First-principles data

crystal & functional & remark & thermal conductivity (Allen-Feldman, 300 K) [W/mK] & thermal diffusivity (300 K) [mm²/s] \\
\hline
amorphous C40Si31H29 at 1.736 g/cm³ & r2SCAN+rVV10 & a learned potential made the glass; this method failed its lab check; its conductivities tend to be low & 0.579 & 0.384 \\
amorphous SnGeTeS (atomic ratio Sn:Ge:Te:S = 10:50:23:17) & r2SCAN+rVV10 & a learned potential made the glass; this method failed its lab check; its conductivities tend to be low & 0.203 & 0.138 \\
amorphous Si–Mg–O–N (38.8 at.% Si, 2.5 at.% Mg, 15.8 at.% O and 42.9 at.% N) & r2SCAN+rVV10 & a learned potential made the glass; this method failed its lab check; its conductivities tend to be low & 1.24 & 0.615 \\
amorphous SbTeS (atomic ratio Sb:Te:S = 19:47:34) & r2SCAN+rVV10 & a learned potential made the glass; this method failed its lab check; its conductivities tend to be low & 0.151 & 0.121 \\
amorphous As36S33Se31 & r2SCAN+rVV10 & a learned potential made the glass; this method failed its lab check; its conductivities tend to be low & 0.155 & 0.112 \\
amorphous Ge–In–Sn–Zn–O (11 at.% Ge, 10.6 at.% In, 10.6 at.% Sn, 4.4 at.% Zn and 63.4 at.% O) & r2SCAN+rVV10 & a learned potential made the glass; this method failed its lab check; its conductivities tend to be low & 0.708 & 0.294 \\
amorphous SiSe (atomic ratio Si:Se = 17:83) & r2SCAN+rVV10 & a learned potential made the glass; this method failed its lab check; its conductivities tend to be low & 0.126 & 0.103 \\
amorphous InAsSe (atomic ratio In:As:Se = 9:34:57) & r2SCAN+rVV10 & a learned potential made the glass; this method failed its lab check; its conductivities tend to be low & 0.156 & 0.113 \\